First-principles data

Compound, Space group, Functional, Result
YScMn2Ge2C, Cm, DFT (r2SCAN), compression modulus 99 GPa
Ni5Ga6, Immm, DFT (r2SCAN), density of electronic states at ε_F 0.40 per eV per atom
Rb2CuAuF6, I4/mmm, DFT (r2SCAN), average electron effective mass 1.60 m0
Zn4MnSe5, Cm, DFT (r2SCAN), mean Bader charge on zinc atoms 0.83 e; mean Bader charge on manganese atoms 1.13 e; mean Bader charge on selenium atoms -0.89 e